A 2D sheet of MoSSe [P63mc, #186] (4 layers thick) was studied in PBE+D3(BJ) (remark: doubtful), where its work function equals 3.59 eV.
The (111) facet of Ti3Ag [Pm-3m, #221] (d_slab = 9.3 Å) was studied in r²SCAN, where its work function equals 4.22 eV.
Within GGA-PBE, the (0001) facet of dhcp Al (d_slab = 11.8 Å) is found to have a work function of 4.06 eV. Measurements on Al (α-Al, fcc, Fm-3m) find a work function of 4.28 eV.
Within r²SCAN, the (110) facet of TiTaNb2C4 [P4mm, #99] (d_slab = 11.1 Å) is found to have a work function of 3.62 eV.
The (001) facet of AgCu2Sn [Cmcm, #63] (d_slab = 4.4 Å) was studied in r²SCAN, where its work function equals 4.44 eV.
Within GGA-PBEsol, a neutral vacancy on the antimony sublattice in a sheet of Bi4Sb2Te9 (30-atom host supercell) (remark: doubtful: the cell, or its vacuum, may be too small for this result) is found to have a work function of 5.20 eV.
The (100) facet of LaIrGe3 [I4mm, #107] (d_slab = 8.9 Å) was studied in GGA-PBEsol, where its work function equals 4.19 eV.
Within r²SCAN, the (100) facet of SnSb [I-4m2, #119] (d_slab = 5.9 Å) is found to have a work function of 3.91 eV.
The (0001) facet of corundum-type Ti2O3 [R-3c, #167] (d_slab = 9.3 Å) was studied in LDA, where its work function equals 3.41 eV. Measurements on Ti2O3 (R-3c) find a work function of 3.9 eV (single crystal, (10-12) face, UHV cleaved).
A 2D sheet of NbS2 [P-3m1, #164] (layer number N = 1) was studied in PBE+D3(BJ), where its work function equals 5.30 eV.
The (100) facet of TaNbN2 [Amm2, #38] (d_slab = 13.3 Å) was studied in GGA-PBE, where its work function equals 4.18 eV.
The (100) facet of PtPdGe2 [Pmn21, #31] (d_slab = 7.3 Å) was studied in GGA-PBE, where its work function equals 4.59 eV.